When Ca substituting for Ba in Ba2Cu6P3 (P-62m) (1 in 6) is calculated with r2SCAN+SOC, the substitutional energy is 0.59 eV. When a (11-20)-oriented rhombohedral Pb3 S3 Se1 Sn1 surface (R3m) (10.4 Å film) is calculated with hybrid DFT (HSE06), the avg. NN distance r_NN is 2.669 angstrom, the extent of the slab's atomic coordinates along the surface normal is 8.557 angstrom and the minimum interatomic distance is 2.427 angstrom. We ran hybrid DFT (HSE06) on rhombohedral Cs1 Er1 S2 (R-3m) and found that its maximum local spin moment is 2.905 μB. We ran DFT (r2SCAN) on the (110) surface of TaWCr2 (Fm-3m) (8.6 Å film) and found that its avg. NN distance r_NN is 2.554 angstrom, its extent of the slab's atomic coordinates along the surface normal is 6.494 angstrom and its minimum interatomic distance is 2.530 angstrom. We ran SCAN+rVV10 on the (10-10) surface of TiNbAl (P63/mmc) (7.9 Å film) and found that its surface energy γ is 2.67 J m-2. We ran DFT-PBEsol on a (100)-oriented film of Ni5 Pt4 (about 8 Å thick ({110} on the underlying cubic axes)) and found that its workfunction is 4.95 eV. When SrPbTeO6 (P312) is calculated with DSH+SOC, the theoretical largest spacing between adjacent energy levels near the Fermi level is 5.063 eV and the theoretical ε(lowest unoccupied) − ε(highest occupied) is 5.063 eV. We ran vdW-DF-cx on a (100)-oriented film of Cs2 F5 Mo1 O1 (about 10 Å thick ({110} on the underlying cubic axes), with Br for the outermost F) and found that its magnetic moment per atom is 0.11 μB/atom. We ran DFT (LDA) on the neutral copper vacancy (VCu) in tetragonal Cs1 Cu4 S3 (P4/mmm) (32-atom cell, from the pure elements) (remark: doubtful: it includes the strain energy of another functional's geometry) and found that its defect formation energy is 0.45 eV. We ran optB86b-vdW on a tin atom occupying a phosphorus lattice site (SnP) in trigonal ordered In0.5Ga0.5P0.5Sb0.5 (P3m1) (1 in 9) (remark: doubtful: it includes the strain energy of another functional's geometry) and found that its substitutional energy is 1.17 eV. When Fe3Co3Pd (I4mm) is calculated with DFT (r2SCAN), the density of states within about 0.4 eV of the Fermi energy is 0.543 states/eV per atom, the spin polarization near the Fermi level is -54.30 % and the maximum local spin moment is 3.058 μB. When a neutral In-on-Rh antisite in InRhF6 (C2/m) (32-atom cell) is calculated with HSE06+D3(BJ), the theoretical largest spacing between adjacent energy levels near the Fermi level is 4.200 eV and the theoretical ε(lowest unoccupied) − ε(highest occupied) is 4.200 eV. We ran hybrid DFT (HSE06) on an indium atom occupying a silicon lattice site (InSi) in tetragonal Se1 Si1 Th1 (I4/mmm) (1 in 10) (remark: doubtful) and found that its substitutional energy is 0.54 eV. We ran MACE-MPA-0 (machine-learned potential) on the neutral aluminum vacancy (VAl) (next to 5 Al, 8 Fe and 1 Ta) in tetragonal Al3 Fe4 Ta1 (P4/mmm) (32-atom cell, from the pure elements) and found that its defect formation energy is 2.97 eV. We ran rev-vdW-DF2 on BiAsSe2Te (C2/m) and found that its effective mass of electrons is 0.10 mₑ. When orthorhombic O8 V3 W1 (Immm) is calculated with DFT-PBEsol, the atomic volume is 10.1 Å³/atom.